With LAK on r2SCAN geometries, we obtain for an In atom (neighbours O at 2.07, 2.09, 2.13, 2.14 and 2.24 Å; nearest metal In at 3.01 Å; 5.65 Å from the defect) at an O vacancy (charge +1; the missing O was bonded to 3 In; nearest metals In at 1.9 Å, In at 2.0 Å, In at 2.6 Å, Ga at 2.9 Å and In at 3.1 Å) in amorphous InGaZnO4 of low density (5.53 g/cm³) (remark: a learned potential made the glass; this form is never the stable one in HSE06) a site-projected s spin magnetisation (PAW sphere) of 0.001 electrons, a p spin population ρ<sub>p</sub> inside the atom's PAW sphere of 0.000 electrons and a net spin of d character in the atom's projector augmented-wave sphere of 0.001 electrons.